According to DFT (r2SCAN), Sc2MgNi3 (P4/mmm) has a plasma frequency of 5.74 eV, a rms Fermi velocity of 5.72 ×10⁵ m/s, a resistivity times mean free path of 8.74 ×10⁻¹⁶ Ω m², a lowest plasma frequency of 5.48 eV, a highest plasma frequency of 6.22 eV and a resistivity times mean free path along best axis of 7.33 ×10⁻¹⁶ Ω m².
According to DFT (r2SCAN), CaRhZn$_{2}$ (Cmcm) (remark: elastically unstable) has an elastic constant (C11) of 115 GPa, an elastic constant (C12) of 33.9 GPa, an elastic constant (C13) of 57.0 GPa, an elastic constant (C22) of 63.8 GPa, an elastic constant (C23) of 15.0 GPa and an elastic constant (C33) of 70.1 GPa.